Cd2Cs2SSe2 in C2/m, +2% equibiaxial strain in (100), other strain components zero
functional: GW (G0W0 from r²SCAN)
calculated smallest direct gap: 2.637 eV

ordered ZrSi1.75Ge0.25 in Cm
functional: DFT-r2SCAN
density of states within about 0.4 eV of the Fermi level: 0.269 states/eV per atom
highest zone-centre vibration of the computed cell: 431.5 cm⁻¹
energy of mixing from ZrSi2 and ZrGe2 in the Cmcm structure: 8.414 meV/atom

Mg3Cd2O5 in C2/m
functional: DFT-PBEsol
remark: without LO-TO splitting
highest zone-center phonon: 529 cm⁻¹

Au2LaSiZn in I-4m2
functional: PET-OMat-S (machine-learned potential)
shear modulus (Hill average): 21.94 GPa
Young's modulus (Hill average): 61.17 GPa
elastic constant C11: 135.5 GPa
elastic constant C12: 65.99 GPa
elastic constant C13: 87.18 GPa
elastic constant C33: 115.1 GPa

AlLa2SbTe6 in Cm
functional: r²SCAN+D3(BJ)
volume: 36.0 Å³ per atom

CsNaI2 in P4/nmm
functional: DFT-HSE06
volume: 49.2 Å³ per atom

ordered LiMg0.5Zn0.5As in P-4m2
functional: DFT (LDA)
volume: 17.5 Å³ per atom

ordered Ge0.7Si0.3 in R3m, +2.4% equibiaxial strain in (11-20), other strain components zero
functional: DFT-PBEsol
remark: doubtful: the gap is so narrow that the bands may be crossed or inverted
calculated band gap: 0.06 eV

CoFe2Ge in P4/mmm, (100) in-plane biaxial strain of +1%
functional: PBEsol+DMFT
largest lasting moment of a d shell in the paramagnet: 2.068 μB
largest instantaneous moment of a d shell: 2.459 μB

Al2AsIn2N3 in Cmm2, 4.5 GPa
functional: SG4
remark: without LO-TO splitting
highest zone-center phonon: 642 cm⁻¹

AgSbSn in I4mm
functional: DFT (LDA)
volume: 22.7 Å³ per atom

ordered HgS0.2Te0.8 in R3m
functional: DFT-HSE06
remark: doubtful: it includes the strain energy of another functional's geometry
formation energy: -0.25 eV per atom